Computed values

[PBEsol ΔSCF on r2SCAN geometries] diamond cubic Si in Fd-3m, B on Si's site next to interstitial F, charge 0, atom: F with 2 Si at 1.74 to 1.77 Å, part of the defect (remark: such values missed their lab check, which had only other elements; one k-point can split like atoms by about 0.3 eV): F 1s XPS chemical shift vs. interstitial F (q = +1) = -0.37 eV
[HSE06 ΔSCF on r2SCAN+rVV10 geometries] clean (100)-oriented MgO surface, F atom (bonded to W, and to Mg of the surface; one of 4 alike) of intact adsorbed WF6, surface coverage 0.71 nm⁻² (remark: not checked against measurements; a bond of the surface opens; less sure, as electrons probably drifted into a level that the hole pulls down): ΔE_B(F 1s) relative to W-bonded F in WF6 gas = -2.93 eV
[PBEsol ΔSCF on r2SCAN+rVV10 geometries] bare Ir(111), F atom (bonded to C; one of 6 alike) of intact adsorbed hexafluoroacetylacetone (enol), coverage 0.98 per nm² (remark: not checked against measurements): core-level F 1s binding-energy shift (relative to F bonded to C in gaseous Hhfac, 1.35 Å from its heavy neighbour, after adding the adsorbate-free surface's work function) = -1.87 eV
[RPBE ΔSCF on r2SCAN+rVV10 geometries] clean Co(0001), F atom (in F5Mo; bonded to Mo) of reacted MoF6 (split into F5Mo (on Co) and F (on Co)), surface coverage 1.19 nm⁻² (remark: not checked against measurements; other products may be lower): F 1s XPS chemical shift referenced to F bonded to Mo in the free MoF6 molecule after addition of the adsorbate-free surface's work function = -4.52 eV